DFT results

DFT-HSE06 gives the vacancy-Ca pair (v$_{O}$–Ca$_{Hf}$) in m-HfO$_2$ (charge -1, spin 1/2, on the O site with 3 Hf at a mean 2.08 Å, about C1 symmetry, nucleus: O with 3 Hf at 2.06 to 2.11 Å, 2.11 Å from the atom with the most spin) a ¹⁷O isotropic hyperfine coupling constant of -6.43 MHz, a uniaxial hyperfine constant b of the oxygen-17 nucleus (A∥ = a + 2b) of -3.39 MHz, an atomic spin population (Voronoi partitioning) of 0.054 electrons, an atomic s spin population ρ$_s$ (PAW sphere) of 0.001 electrons and a p-orbital spin population in the atom's PAW sphere of 0.008 electrons.

DD-PBE0 on HSE06 geometries gives B on Si's site next to interstitial Na in alpha-quartz SiO2 (P3221) (charge -1, spin 1/2, about C1 symmetry, nucleus: O with 2 Si at 1.60 to 1.66 Å, 1.66 Å from the atom with the most spin) (remark: this charge is never the stable one) a ¹⁷O isotropic hyperfine coupling constant of -53.9 MHz, a uniaxial hyperfine constant b of the oxygen-17 nucleus (A∥ = a + 2b) of -2.62 MHz, a ¹⁷O quadrupole coupling constant of -5.79 MHz and an atomic spin population (Voronoi partitioning) of 0.025 electrons.